DFT results

Q: What does r2SCAN give for Ba₂MgAg₆Zn in C2/m?
A: The nearest neighbours (Ag–Zn) is 2.62 Å, the nearest neighbours (Mg–Ag) is 2.74 Å and the nearest neighbours (Ba–Ag) is 3.44 Å.

Task: estimate the r2SCAN result for La₃Mg₄Cu₄ in Immm.
Answer: colour CIELAB (L*) 85, colour CIELAB (a*) -1, colour CIELAB (b*) 6 and colour CIELAB (C*) 6

Q: What does r2SCAN give for CeCuCd in P6̄2m?
A: The mean Bader basin volume (Ce) is 23.0 Å³, the mean Bader basin volume (Cu) is 20.5 Å³ and the mean Bader basin volume (Cd) is 24.1 Å³.

Task: estimate the HSE06 result for CsKPaBr₆ in P3̄1c.
Answer: calculated band gap 3.41 eV

Task: estimate the r2SCAN result for Ca6Ag2Sn7 in C2/m.
Answer: nearest neighbours (Ag–Sn) 2.74 Å, nearest neighbours (Sn–Sn) 2.89 Å, nearest neighbours (Ca–Ag) 3.17 Å and nearest neighbours (Ca–Sn) 3.22 Å

Task: estimate the r2SCAN result for Fe₂Pd₃ in I4/mmm (remark: metallic, and in good metals electrons carry most of the heat).
Answer: bulk over shear modulus 2.70, longitudinal sound speed 5.10 km/s, transverse sound speed 2.54 km/s, mean sound speed 2.85 km/s, Debye temperature 352 K and minimum lattice thermal conductivity 0.98 W/(m K)

Task: estimate the HSE06 result for Ac₅Pd₂O₁₂ in C2/m.
Answer: calculated least direct gap 0.25 eV

Q: What does r2SCAN give for ordered Mg₁.₅Hg₁.₅Pd in P6̄2m?
A: The states at the Fermi level is 0.24 per eV per atom.

Q: What does HSE06 give for (C2H10N2)(C4H2O4) in P-1?
A: The calculated band gap is 4.68 eV.

Task: estimate the r2SCAN result for YNi3CuAl in P2/m.
Answer: states at the Fermi level per eV per atom of its element (Y 4d) 0.68, states at the Fermi level per eV per atom of its element (Ni 3d) 0.56, states at the Fermi level per eV per atom of its element (Cu 3d) 0.13 and states at the Fermi level per eV per atom of its element (Al 3p) 0.41

Task: estimate the r2SCAN result for AgZn₃Al₂ in Pmc2₁.
Answer: electrons per atom (filled shells, Ag 4d) 9.8, band centre from the Fermi level (filled shells, Ag 4d) -5.95 eV, electrons per atom (filled shells, Zn 3d) 10, band centre from the Fermi level (filled shells, Zn 3d) -8.12 eV, electrons per atom (filled shells, Al 3p) 2.9 and band centre from the Fermi level (filled shells, Al 3p) -4.45 eV

Q: What does r2SCAN give for BaCaRh₂In₄ in Amm2?
A: The states at the Fermi level is 0.46 per eV per atom.